DFT results

Crystal, Space group, Case, Method, Remark, E_vac − E_CBM [eV], measured
orthorhombic B5P2AsSb2 (010) surface, Imm2, slab thickness = 3.4 Å, r2SCAN, -, 4.0, -
monoclinic SnGeBi4Se8, Cm, "atomically thin sheet, 1L nanosheet", HSE06+D3(BJ), doubtful, 5.7, -
OI-hafnium dioxide (010) surface, -, slab thickness = 15.0 Å, HISS+SOC, -, 2.7, HfO2 (phase not stated): electron affinity 2.7 eV
tetragonal AgLaO (100) surface, P4/nmm, slab thickness = 8.0 Å, MS0, -, 2.4, -
monoclinic NaPSe3 (110) surface, C2/m, slab thickness = 12.0 Å, TASK, -, 3.7, -
defect wurtzite HC2N3 (110) surface, -, slab thickness = 3.9 Å, r2SCAN, -, 3.7, -
rhombohedral KPF6 (potassium hexafluorophosphate), R-3, "(11-20) surface plane, slab thickness = 7.3 Å", HSE06, -, 1.3, -
orthorhombic Mg3S2Se (100) surface, Immm, slab thickness = 3.7 Å, HSE06, -, 3.1, -